We ran HSE06 on molybdenum trisulfide [P-1, #2] and found that its theoretical E_gap is 1.54 eV.
When CsLiTeO3 [R3m] is calculated with HSE06, the theoretical E_gap is 4.82 eV.